First-principles data

## surface reaction Si2H6(ads) → 2 SiH3(ads) on Si-terminated TaSi2(10-12) with 7.9 CH3O per nm² coadsorbed, 1.53 nm² cell
optB88-vdW//rev-vdW-DF2 results
remark: the same calculation in rev-vdW-DF2 missed its lab check on clean surfaces' barriers; the surface itself rearranges; the layer rearranges into a lower form than its reference; an adsorbed state may be short-lived; it may split as it lands; the layer has a lower arrangement that the search missed; counts from the reactant's rearranged layer; the top may be too high, as its layer is in a higher form than the reactant's; the search may have missed a lower arrangement of the layer; may include a further rebuilding of the surface
activation energy from the adsorbed reactant: 2.18 eV

## silver (No. 225), Ir solute substituting for Ag at the edge dislocation with Burgers vector 1/2⟨110⟩, Burgers vector 1/2⟨110⟩, line along ⟨112⟩, glide plane (111), one defect per 9.9 Å of line
RPBE on PBEsol geometries results
remark: the same calculation in r2SCAN missed its lab check
dislocation binding energy Eb (Eb > 0 means attraction): 0.03 eV

## amorphous InGaZnO_x (In/Ga/Zn molar ratio 1/4/1), O atom (of a hydroxyl; neighbours Ga at 1.93 Å (which has 5 O), In at 2.30 Å (6 O); H at 0.967 Å; 0.97 Å from the defect) at interstitial H (charge +1; as a hydroxyl; nearest metals Ga at 2.4 Å, In at 2.8 Å, Ga at 2.8 Å, Ga at 3.0 Å and In at 3.1 Å)
r2SCAN meta-GGA results
remark: such values missed their lab check; a learned potential made the glass; the sign means little, as η is near 1
nuclear quadrupole coupling constant C_Q of ¹⁷O: 7.46 MHz
electric field gradient asymmetry parameter: 0.80

## clean (110) surface of Nb, reaction Ti(NMe2)4 → Ti(NMe2)3* + NMe2* (dissociative adsorption), 1.23 nm² cell
transition-state theory on r²SCAN+rVV10 results
remark: this method missed its lab check on barriers; its electronic state is in doubt
log k (base 10, s⁻¹) referenced to the adsorbed state, T = 100 °C: 6.5
log k (base 10, s⁻¹) referenced to the adsorbed state, T = 200 °C: 7.8
log k (base 10, s⁻¹) referenced to the adsorbed state, T = 300 °C: 8.6
log k (base 10, s⁻¹) referenced to the adsorbed state, T = 400 °C: 9.2

## rutile tin dioxide, In-on-Sn substitution paired with an In-on-Sn substitution (In_Sn–In_Sn), charge +1, spin 3/2, about C1 symmetry, nucleus: In with 6 O at 2.06 to 2.29 Å, part of the defect, 2.22 Å from the atom with the most spin
HSE06 hybrid DFT results
remark: a lower, rearranged state exists; a state with opposed spins is lower; the ground state is unsure
¹¹⁵In nuclear quadrupole coupling constant: 162 MHz
asymmetry parameter η: 0.59
local spin population from Voronoi analysis: -0.008 electrons
site-projected net spin of s character (PAW sphere): -0.005 electrons
p-orbital spin population in the atom's PAW sphere: -0.009 electrons

## Cu diffusion along the coincidence interface of Ir(111) with N-terminated TiN(111), matched at 16:13 surface cells, rotated by 13.9°, TiN strained by 0.8% and 0.8%
DFT (PBEsol) results
remark: the same calculation in r2SCAN missed its lab check; an idealized interface
diffusion barrier of the Cu interstitial or interstitialcy along [-101]: 1.75 eV
diffusion barrier of the Cu interstitial or interstitialcy along [1-21]: 1.75 eV

## (101) face of α-cristobalite SiO2 carrying 4.9 OCH3 per nm², etch step (*O)3Si(OCH3) + HF(g) + H2O(g) → (*O)3SiF + CH3OH(g) + H2O(g) (HF replacing OCH3, with H2O as the proton's relay), 1.63 nm² cell
r²SCAN+rVV10 results
remark: not checked against measurements
simultaneous adsorption energy of both reactant molecules (below zero when bound): -1.21 eV
reaction energy ΔEr (free reactants → free products): -0.16 eV
ΔE on going from isolated reactants to isolated products at the preferred site among those tested: -0.29 eV
ΔE (separated reactants → adsorbed products): -0.52 eV
energy required to desorb both gaseous products: 0.36 eV

## amorphous Ga-Zn oxide (Ga:Zn = 1:1), O atom (bonded to 2 Ga and 1 Zn; 3.38 Å from the defect) at an O vacancy (charge +2; the missing O was bonded to 2 Ga and 1 Zn; nearest metals Zn at 1.8 Å, Ga at 2.0 Å, Ga at 2.4 Å, Ga at 3.0 Å and Zn at 3.2 Å)
r2SCAN meta-GGA results
remark: not checked against measurements; a learned potential made the glass; without the cell's charged background, about 0.2 eV higher per unit of positive charge; with the core hole its sign may differ
initial-state O 1s binding energy relative to the average for oxygen in the defect-free film: 0.27 eV
defect-induced initial-state shift in the O 1s binding energy of the same atom: 0.00 eV